DFT results

According to DFT-LDA, rhombohedral SSe₅Sn₇Te [R3m] (remark: doubtful: it includes the strain energy of another functional's geometry) has a formation enthalpy of -0.4 eV atom⁻¹.